{"formula": "orthorhombic Y₃Zn₉Al₂", "sg": "No. 71", "xc": "r2SCAN meta-GGA", "occupation n_4d per Y atom": 2.7, "centroid of the occupied Y 4d PDOS (EF = 0) [eV]": -2.08, "occupation n_3d per Zn atom": 9.9, "centroid of the occupied Zn 3d PDOS (EF = 0) [eV]": -7.49, "occupation n_3p per Al atom": 3.2, "centroid of the occupied Al 3p PDOS (EF = 0) [eV]": -3.09}
{"formula": "monoclinic Mn₄Zn₅Ga₂", "sg": "No. 10", "xc": "r2SCAN meta-GGA", "occupation n_4p per Ga atom": 2.9, "centroid of the occupied Ga 4p PDOS (EF = 0) [eV]": -4.13}
{"formula": "orthorhombic ZnMnSnS₄", "sg": "No. 74", "xc": "r2SCAN meta-GGA", "occupation n_5p per Sn atom": 2.0, "occupation n_3p per S atom": 4.9, "centroid of the occupied S 3p PDOS (EF = 0) [eV]": -3.50}
{"formula": "monoclinic Sr₂AlSi", "sg": "No. 11", "xc": "r2SCAN meta-GGA", "occupation n_3p per Al atom": 2.8, "centroid of the occupied Al 3p PDOS (EF = 0) [eV]": -1.50, "occupation n_3p per Si atom": 3.7, "centroid of the occupied Si 3p PDOS (EF = 0) [eV]": -1.85}
{"formula": "orthorhombic RaSrAl₄O₈", "sg": "No. 44", "xc": "r2SCAN meta-GGA", "occupation n_3p per Al atom": 0.7, "occupied Al 3p band center relative to the valence band maximum [eV]": -2.82, "occupation n_2p per O atom": 5.3, "occupied O 2p band center relative to the valence band maximum [eV]": -1.74}
{"formula": "tetragonal URh₆Pb", "sg": "No. 123", "xc": "r2SCAN meta-GGA", "occupation n_6d per U atom": 3.2, "centroid of the occupied U 6d PDOS (EF = 0) [eV]": -3.49, "occupation n_5f per U atom": 2.8, "centroid of the occupied U 5f PDOS (EF = 0) [eV]": -1.97, "occupation n_4d per Rh atom": 8.2, "centroid of the occupied Rh 4d PDOS (EF = 0) [eV]": -2.69}
{"formula": "monoclinic Cs₂Li₂CaI₆", "sg": "No. 12", "xc": "r²SCAN+rVV10", "occupation n_5p per Cs atom": 6.0, "occupied Cs 5p band center relative to the valence band maximum [eV]": -7.30, "occupation n_5p per I atom": 5.7, "occupied I 5p band center relative to the valence band maximum [eV]": -1.05}
{"formula": "orthorhombic Sr₂AgGeSi₂", "sg": "No. 69", "xc": "r2SCAN meta-GGA", "occupation n_3p per Si atom": 3.4, "centroid of the occupied Si 3p PDOS (EF = 0) [eV]": -2.89}
{"formula": "trigonal BaFeIrO₆", "sg": "No. 149", "xc": "r²SCAN+U", "occupation n_5p per Ba atom": 5.9, "centroid of the occupied Ba 5p PDOS (EF = 0) [eV]": -11.19, "occupation n_3d per Fe atom": 5.6, "centroid of the occupied Fe 3d PDOS (EF = 0) [eV]": -5.88, "occupation n_5d per Ir atom": 5.9, "centroid of the occupied Ir 5d PDOS (EF = 0) [eV]": -5.83}
{"formula": "orthorhombic Na₂VBr₄", "sg": "No. 65", "xc": "r²SCAN+U+rVV10", "occupation n_3d per V atom": 3.6, "occupied V 3d band center relative to the valence band maximum [eV]": -0.83, "occupation n_4p per Br atom": 5.6, "occupied Br 4p band center relative to the valence band maximum [eV]": -2.92}
{"formula": "cubic Ac₂Pa₂O₇", "sg": "No. 227", "xc": "r2SCAN meta-GGA", "occupation n_6d per Ac atom": 1.0, "occupied Ac 6d band center relative to the valence band maximum [eV]": -5.76, "occupation n_5f per Ac atom": 0.4, "occupied Ac 5f band center relative to the valence band maximum [eV]": -4.98, "occupation n_6d per Pa atom": 1.6, "occupied Pa 6d band center relative to the valence band maximum [eV]": -5.74}
{"formula": "rhombohedral Y₃VCo₈", "sg": "No. 160", "xc": "r2SCAN meta-GGA", "occupation n_4d per Y atom": 2.4, "centroid of the occupied Y 4d PDOS (EF = 0) [eV]": -2.41, "occupation n_3d per V atom": 3.9, "centroid of the occupied V 3d PDOS (EF = 0) [eV]": -2.30, "occupation n_3d per Co atom": 7.8, "centroid of the occupied Co 3d PDOS (EF = 0) [eV]": -2.56}
{"formula": "Mg6AgGa5", "sg": "Cmmm", "xc": "r2SCAN meta-GGA", "occupation n_4d per Ag atom": 9.8, "centroid of the occupied Ag 4d PDOS (EF = 0) [eV]": -5.51, "occupation n_4s per Ga atom": 1.5, "centroid of the occupied Ga 4s PDOS (EF = 0) [eV]": -6.04, "occupation n_4p per Ga atom": 2.9, "centroid of the occupied Ga 4p PDOS (EF = 0) [eV]": -3.00}
{"formula": "cubic PdInBi", "sg": "No. 216", "xc": "r2SCAN meta-GGA", "occupation n_4d per Pd atom": 9.3, "centroid of the occupied Pd 4d PDOS (EF = 0) [eV]": -3.40, "occupation n_5s per In atom": 1.3, "centroid of the occupied In 5s PDOS (EF = 0) [eV]": -5.53, "occupation n_5p per In atom": 1.8, "occupation n_6s per Bi atom": 1.7}
{"formula": "triclinic K₉Y₃Si₁₂O₃₂F₂", "sg": "No. 2", "xc": "r2SCAN meta-GGA", "occupation n_3p per K atom": 6.0, "occupied K 3p band center relative to the valence band maximum [eV]": -11.12, "occupation n_4d per Y atom": 1.1, "occupied Y 4d band center relative to the valence band maximum [eV]": -2.26, "occupation n_3p per Si atom": 0.9, "occupied Si 3p band center relative to the valence band maximum [eV]": -4.30}
{"formula": "orthorhombic KSrZnF₆", "sg": "No. 74", "xc": "r2SCAN meta-GGA", "occupation n_3p per K atom": 6.0, "occupied K 3p band center relative to the valence band maximum [eV]": -9.60, "occupation n_3d per Zn atom": 9.7, "occupied Zn 3d band center relative to the valence band maximum [eV]": -4.59, "occupation n_2p per F atom": 5.7, "occupied F 2p band center relative to the valence band maximum [eV]": -1.53}
{"formula": "Cu2U3S7", "sg": "P63", "xc": "r2SCAN meta-GGA", "occupation n_3d per Cu atom": 9.6, "occupied Cu 3d band center relative to the valence band maximum [eV]": -2.58, "occupation n_6d per U atom": 2.3, "occupation n_5f per U atom": 2.9, "occupied U 5f band center relative to the valence band maximum [eV]": -0.75, "occupation n_3p per S atom": 4.5}
{"formula": "Zr5Ga2Ge", "sg": "I4/mcm", "xc": "r2SCAN meta-GGA", "occupation n_4s per Ge atom": 1.4, "centroid of the occupied Ge 4s PDOS (EF = 0) [eV]": -8.85, "occupation n_4p per Ge atom": 3.2, "centroid of the occupied Ge 4p PDOS (EF = 0) [eV]": -2.72}
{"formula": "triclinic Rb₂AuGaCl₆", "sg": "No. 1", "xc": "r²SCAN+rVV10", "occupation n_4p per Rb atom": 6.0, "occupied Rb 4p band center relative to the valence band maximum [eV]": -9.60, "occupation n_5d per Au atom": 9.6, "occupied Au 5d band center relative to the valence band maximum [eV]": -1.47, "occupation n_4s per Ga atom": 0.9, "occupied Ga 4s band center relative to the valence band maximum [eV]": -8.73}
{"formula": "tetragonal SrAlF₅", "sg": "No. 87", "xc": "r2SCAN meta-GGA", "occupation n_3p per Al atom": 0.5, "occupied Al 3p band center relative to the valence band maximum [eV]": -3.17, "occupation n_2p per F atom": 5.7, "occupied F 2p band center relative to the valence band maximum [eV]": -1.69}
{"formula": "cubic Au₃Sb", "sg": "No. 221", "xc": "r2SCAN meta-GGA", "occupation n_5d per Au atom": 9.7, "centroid of the occupied Au 5d PDOS (EF = 0) [eV]": -4.49, "occupation n_5s per Sb atom": 1.9, "centroid of the occupied Sb 5s PDOS (EF = 0) [eV]": -9.36, "occupation n_5p per Sb atom": 3.4, "centroid of the occupied Sb 5p PDOS (EF = 0) [eV]": -4.25}
{"formula": "monoclinic C₁₆H₁₄BaO₈", "sg": "No. 15", "xc": "r²SCAN+rVV10", "occupation n_5p per Ba atom": 6.0, "occupied Ba 5p band center relative to the valence band maximum [eV]": -10.09, "occupation n_1s per H atom": 0.6, "occupied H 1s band center relative to the valence band maximum [eV]": -5.58, "occupation n_2p per C atom": 2.7, "occupied C 2p band center relative to the valence band maximum [eV]": -4.47}
{"formula": "ZrNbAs", "sg": "I4/mmm", "xc": "r2SCAN meta-GGA", "occupation n_4p per As atom": 3.7, "centroid of the occupied As 4p PDOS (EF = 0) [eV]": -4.62}
{"formula": "orthorhombic Cs₃Rb₄Au₅O₂", "sg": "No. 71", "xc": "r2SCAN meta-GGA", "occupation n_2p per O atom": 5.3, "occupied O 2p band center relative to the valence band maximum [eV]": -1.82}
{"formula": "orthorhombic TlBeF₃", "sg": "No. 62", "xc": "r2SCAN meta-GGA", "occupation n_6s per Tl atom": 1.8, "occupied Tl 6s band center relative to the valence band maximum [eV]": -1.46, "occupation n_6p per Tl atom": 0.4, "occupied Tl 6p band center relative to the valence band maximum [eV]": -2.68, "occupation n_2p per F atom": 5.6, "occupied F 2p band center relative to the valence band maximum [eV]": -2.99}
{"formula": "monoclinic GaZrBr₅", "sg": "No. 15", "xc": "r²SCAN+rVV10", "occupation n_4s per Ga atom": 1.9, "occupied Ga 4s band center relative to the valence band maximum [eV]": -2.90, "occupation n_4p per Ga atom": 0.9, "occupation n_4d per Zr atom": 2.5, "occupation n_4p per Br atom": 5.3, "occupied Br 4p band center relative to the valence band maximum [eV]": -2.26}
{"formula": "orthorhombic LaGaAl₂", "sg": "No. 63", "xc": "r2SCAN meta-GGA", "occupation n_5d per La atom": 2.4, "centroid of the occupied La 5d PDOS (EF = 0) [eV]": -1.90, "occupation n_4f per La atom": 0.1, "centroid of the occupied La 4f PDOS (EF = 0) [eV]": -1.29, "occupation n_4s per Ga atom": 1.1, "centroid of the occupied Ga 4s PDOS (EF = 0) [eV]": -6.00}
{"formula": "orthorhombic SrSn₂Se₄", "sg": "No. 62", "xc": "r²SCAN+rVV10", "occupation n_5s per Sn atom": 1.6, "occupied Sn 5s band center relative to the valence band maximum [eV]": -6.54, "occupation n_5p per Sn atom": 1.8, "occupation n_4p per Se atom": 4.8, "occupied Se 4p band center relative to the valence band maximum [eV]": -2.49}
{"formula": "cubic RaEuHfSnO₆", "sg": "No. 216", "xc": "r2SCAN meta-GGA", "occupation n_5s per Sn atom": 0.6, "occupied Sn 5s band center relative to the valence band maximum [eV]": -9.77, "occupation n_5p per Sn atom": 0.9, "occupied Sn 5p band center relative to the valence band maximum [eV]": -7.22, "occupation n_2p per O atom": 5.0, "occupied O 2p band center relative to the valence band maximum [eV]": -5.21}
{"formula": "monoclinic TaNbO₅", "sg": "No. 9", "xc": "r2SCAN meta-GGA", "occupation n_5d per Ta atom": 2.3, "occupied Ta 5d band center relative to the valence band maximum [eV]": -3.83, "occupation n_4d per Nb atom": 2.5, "occupied Nb 4d band center relative to the valence band maximum [eV]": -3.71, "occupation n_2p per O atom": 4.8, "occupied O 2p band center relative to the valence band maximum [eV]": -2.45}
{"formula": "LaFeC2", "sg": "Cc", "xc": "r2SCAN meta-GGA", "occupation n_5d per La atom": 2.0, "centroid of the occupied La 5d PDOS (EF = 0) [eV]": -3.39, "occupation n_4f per La atom": 0.2, "centroid of the occupied La 4f PDOS (EF = 0) [eV]": -2.15, "occupation n_3d per Fe atom": 6.6, "centroid of the occupied Fe 3d PDOS (EF = 0) [eV]": -2.26}
{"formula": "MAB phase Mo₂AlB₂", "xc": "r2SCAN meta-GGA", "occupation n_4d per Mo atom": 5.4, "centroid of the occupied Mo 4d PDOS (EF = 0) [eV]": -3.06, "occupation n_3p per Al atom": 1.9, "centroid of the occupied Al 3p PDOS (EF = 0) [eV]": -4.06, "occupation n_2p per B atom": 2.4, "centroid of the occupied B 2p PDOS (EF = 0) [eV]": -5.34}